Computed values

SiCl4 on fluorinated rutile SnO2(110) (4.7 terminal F and 4.7 bridging F per nm²), coverage 0.78 per nm², intact by r²SCAN+rVV10 (remark: at best metastable, as a reacted form is lower in r2SCAN+rVV10) -> net Bader charge on the adsorbate 0.04 e, vacuum level shift on adsorption -0.16 eV